Calculated properties

isolated neutral Co–Ru diatomic system, lowest electronic state found, relative to the separate atoms | scalar-relativistic PBE0 (remark: not checked against measurements) | pair potential V(r) at r = 0.3 Å 7658.8 eV | pair potential V(r) at r = 0.35 Å 5139.8 eV | pair potential V(r) at r = 0.4 Å 3567.9 eV | pair potential V(r) at r = 0.45 Å 2542.9 eV | pair potential V(r) at r = 0.5 Å 1864.3 eV | pair potential V(r) at r = 0.6 Å 1006.7 eV
isolated neutral Ga–Au diatomic system, lowest electronic state found, relative to the separate atoms | scalar-relativistic MP2 (remark: not checked against measurements) | pair potential V(r) at r = 0.9 Å 312.3 eV | pair potential V(r) at r = 1 Å 196.5 eV | pair potential V(r) at r = 1.1 Å 123.9 eV | pair potential V(r) at r = 1.2 Å 77.29 eV | pair potential V(r) at r = 1.3 Å 47.54 eV | pair potential V(r) at r = 1.4 Å 28.69 eV
isolated neutral Ge–Ba diatomic system, lowest electronic state found, relative to the separate atoms | scalar-relativistic r²SCAN (remark: not checked against measurements) | pair potential V(r) at r = 2.2 Å -0.026 eV | pair potential V(r) at r = 2.4 Å -1.157 eV | pair potential V(r) at r = 2.6 Å -1.773 eV
isolated neutral Na–Os diatomic system, lowest electronic state found, relative to the separate atoms | scalar-relativistic r²SCAN (remark: not checked against measurements; lacks spin-orbit coupling, which matters here) | pair potential V(r) at r = 1.5 Å 11.00 eV | pair potential V(r) at r = 1.6 Å 7.516 eV | pair potential V(r) at r = 1.8 Å 2.836 eV | pair potential V(r) at r = 2 Å 0.501 eV | pair potential V(r) at r = 2.2 Å -0.678 eV | pair potential V(r) at r = 2.4 Å -1.227 eV
an isolated pair of neutral In atoms, lowest electronic state found, relative to the separate atoms | scalar-relativistic r²SCAN (remark: not checked against measurements) | pair potential V(r) at r = 0.8 Å 672.0 eV | pair potential V(r) at r = 0.9 Å 424.1 eV | pair potential V(r) at r = 1 Å 275.9 eV | pair potential V(r) at r = 1.1 Å 181.4 eV | pair potential V(r) at r = 1.2 Å 117.0 eV | pair potential V(r) at r = 1.3 Å 75.24 eV
isolated neutral Cs–Hg diatomic system, lowest electronic state found, relative to the separate atoms | scalar-relativistic r²SCAN (remark: not checked against measurements) | pair potential V(r) at r = 1.5 Å 48.57 eV | pair potential V(r) at r = 1.6 Å 33.80 eV | pair potential V(r) at r = 1.8 Å 16.93 eV | pair potential V(r) at r = 2 Å 8.862 eV | pair potential V(r) at r = 2.2 Å 4.813 eV | pair potential V(r) at r = 2.4 Å 2.680 eV
an isolated pair of neutral Al and Rb atoms, lowest electronic state found, relative to the separate atoms | scalar-relativistic CCSD(T) (remark: not checked against measurements) | pair potential V(r) at r = 1.2 Å 52.04 eV | pair potential V(r) at r = 1.3 Å 36.45 eV | pair potential V(r) at r = 1.4 Å 25.57 eV | pair potential V(r) at r = 1.5 Å 18.13 eV | pair potential V(r) at r = 1.6 Å 13.01 eV | pair potential V(r) at r = 1.8 Å 6.954 eV
isolated neutral He–Ir diatomic system, lowest electronic state found, relative to the separate atoms | scalar-relativistic PBE0 (remark: not checked against measurements) | pair potential V(r) at r = 0.35 Å 694.6 eV | pair potential V(r) at r = 0.4 Å 489.6 eV | pair potential V(r) at r = 0.45 Å 351.1 eV | pair potential V(r) at r = 0.5 Å 255.6 eV
isolated neutral Cl–Ru diatomic system, lowest electronic state found, relative to the separate atoms | scalar-relativistic r²SCAN (remark: not checked against measurements) | pair potential V(r) at r = 1.2 Å 40.13 eV | pair potential V(r) at r = 1.3 Å 24.69 eV | pair potential V(r) at r = 1.4 Å 14.69 eV | pair potential V(r) at r = 1.5 Å 7.783 eV | pair potential V(r) at r = 1.6 Å 3.232 eV | pair potential V(r) at r = 1.8 Å -1.554 eV
isolated neutral P–Lu diatomic system, lowest electronic state found, relative to the separate atoms | scalar-relativistic r²SCAN (remark: not checked against measurements) | pair potential V(r) at r = 0.25 Å 9972.5 eV | pair potential V(r) at r = 0.3 Å 6317.2 eV | pair potential V(r) at r = 0.35 Å 4213.2 eV | pair potential V(r) at r = 0.4 Å 2926.5 eV | pair potential V(r) at r = 0.45 Å 2083.7 eV | pair potential V(r) at r = 0.5 Å 1503.0 eV
isolated neutral Ca–Y diatomic system, lowest electronic state found, relative to the separate atoms | scalar-relativistic r²SCAN (remark: not checked against measurements) | pair potential V(r) at r = 0.6 Å 812.4 eV | pair potential V(r) at r = 0.7 Å 505.6 eV | pair potential V(r) at r = 0.8 Å 322.3 eV | pair potential V(r) at r = 0.9 Å 206.7 eV | pair potential V(r) at r = 1 Å 135.6 eV | pair potential V(r) at r = 1.1 Å 91.22 eV
isolated neutral Ta–Ir diatomic system, lowest electronic state found, relative to the separate atoms | scalar-relativistic r²SCAN (remark: not checked against measurements; lacks spin-orbit coupling, which matters here) | pair potential V(r) at r = 1.8 Å -2.927 eV | pair potential V(r) at r = 2 Å -5.694 eV